Formula & System & Method & Remark & Binding energy to a neighboring Cu vacancy (positive = attractive) [eV] \\
\hline
K_Cu in a-Cu50Zr50 & mean over sites & PBEsol on r2SCAN geometries & not checked against measurements; a learned potential made the glass; some hops differ from the host atom's; only 1 site gave a value; sites were chosen for an easy hop of the host's atom & 0.18 \\